1. amorphous HfO2 with 6.7 OH per nm², reaction Hf(NMe2)4 → HfC8H24N4(H)* (in which the surface's O-H bond parts, with what it took from the surface in brackets; Hf(NMe2)4 = tetrakis(dimethylamido)hafnium) at a full inhibitor layer of (diethylamino)trimethylsilane (bound by SiMe3(NEt2) + H* → SiC3H9* + C4H11N; 2.5 per nm²), 1.19 nm² cell, gas at 10 Pa: transition-state theory on rev-vdW-DF2//r2SCAN+rVV10 (remark: not checked against measurements; one patch of a glass that a learned potential made; with estimated vibrations) activation energy of the reaction from the adsorbed state, from the local Arrhenius slope at 250 °C 0.32 eV, lg(k/s⁻¹) for the reaction starting from the adsorbed state, 250 °C 7.9, log10 of the one-way (forward) rate per site in s⁻¹ at 250 °C, with no reverse reaction -3.7